Task: estimate the PBE+D3(BJ) result for Pb2Pt [P-3m1, No. 164].
Answer: elastic stiffness c13 47.93 GPa, elastic stiffness c33 82.32 GPa, elastic stiffness c44 23.35 GPa, ν_VRH 0.376, polycrystalline longitudinal sound velocity 2.298 km s⁻¹ and polycrystalline shear wave velocity 1.024 km s⁻¹